{"formula": "rhombohedral GaIn6P7", "sg": "R3m", "case": "neutral vacancy on the In sublattice (V_{In}) (site 2 of 6), 42-atom simulation cell, with respect to the elemental phases", "xc": "r2SCAN+rVV10", "remark": "doubtful: it includes the strain energy of another functional's geometry", "ΔE_f [eV]": 4.65}
{"formula": "monoclinic YIn2GaN4", "sg": "Cm", "case": "neutral vacancy on the Ga sublattice (V_{Ga}), 32-atom simulation cell, with respect to the elemental phases", "xc": "MACE-MPA-0+D3(BJ) (machine-learned potential)", "ΔE_f [eV]": 4.75}
{"formula": "trigonal ordered Ga0.5Al0.5P", "sg": "P3m1", "case": "neutral vacancy on the Ga sublattice (V_{Ga}) (site 2 of 3), 36-atom simulation cell, with respect to the elemental phases", "xc": "DFT-LDA", "remark": "doubtful", "ΔE_f [eV]": 4.45}
{"formula": "tetragonal BP", "sg": "I-4m2", "case": "neutral vacancy on the B sublattice (V_{B}), (001) biaxial strain ε = +1.5%, 32-atom cell, B-rich limit", "xc": "GGA-PBE", "ΔE_f [eV]": 3.94}